Computed values

| formula | system | functional | remark | quadrupole coupling C_Q of ¹¹⁵In [MHz] |
|---|---|---|---|---|
| amorphous 4:1:1 indium-gallium-zinc oxide | In atom (bonded to 6 O; 3.96 Å from the defect) at an O vacancy holding one H (charge +1; as H on metal; the missing O was bonded to 2 In and 2 Ga; nearest metals Ga at 1.8 Å, Ga at 2.0 Å, In at 2.3 Å, In at 2.4 Å and Ga at 3.4 Å) | HSE06 on r²SCAN geometries | such values missed their lab check, which had only other elements; a learned potential made the glass | 219 |